- AuSbTe (space group P3m1): r2SCAN+rVV10 real part of the dielectric constant at a wavelength of 633 nm -32, dielectric loss factor ε″ at 633 nm wavelength 23
- CoPtAl2 (space group P4/mmm): r2SCAN real part of the dielectric constant at a wavelength of 633 nm 0.48, dielectric loss factor ε″ at 633 nm wavelength 9.5
- W7Mo (space group R-3m): r2SCAN real part of the dielectric constant at a wavelength of 633 nm 6.5, dielectric loss factor ε″ at 633 nm wavelength 26
- Hg2HfCl5 (space group P-1): r2SCAN+rVV10 real part of the dielectric constant at a wavelength of 633 nm 3.8, dielectric loss factor ε″ at 633 nm wavelength 0.35
- Ti3TaMn2 (space group P4/mmm): r2SCAN real part of the dielectric constant at a wavelength of 633 nm 4.2, dielectric loss factor ε″ at 633 nm wavelength 22
- Ta2Nb6W (space group P-1): r2SCAN real part of the dielectric constant at a wavelength of 633 nm -1.5, dielectric loss factor ε″ at 633 nm wavelength 18
- Sr2PdGa10 (space group I4/mmm): r2SCAN real part of the dielectric constant at a wavelength of 633 nm -1.0, dielectric loss factor ε″ at 633 nm wavelength 23
- Ti6IrAu (space group Pm-3): r2SCAN real part of the dielectric constant at a wavelength of 633 nm -9.7, dielectric loss factor ε″ at 633 nm wavelength 24
- Hf6ZnAl2 (space group P-62m): r2SCAN real part of the dielectric constant at a wavelength of 633 nm -0.04, dielectric loss factor ε″ at 633 nm wavelength 25
- V4GeC2 (space group R-3m): r2SCAN real part of the dielectric constant at a wavelength of 633 nm -1.1, dielectric loss factor ε″ at 633 nm wavelength 31
- La2RhPt6B (space group R-3m): r2SCAN real part of the dielectric constant at a wavelength of 633 nm -0.46, dielectric loss factor ε″ at 633 nm wavelength 23
- TiFeRuIr (space group F-43m): r2SCAN real part of the dielectric constant at a wavelength of 633 nm 11, dielectric loss factor ε″ at 633 nm wavelength 30